Simulation summary

formula & symmetry & case & method & net spin moment [μB/atom] \\
\hline
CoAgAl2 & P-3m1 & (11-20) surface, 8.5 Å film & PBEsol & 0.18 \\
Mn2Ge(10-10) surface & P63/mmc, no. 194 & 3.6-Å-thick slab & HISS & 2.74 \\
MnFeS3(100) surface & P21/m, no. 11 & 11.1-Å-thick slab & PBEsol & 0.56 \\
MnFe2Ni(110) surface & P4mm, no. 99 & 5.2-Å-thick slab & HSE06 & 2.75 \\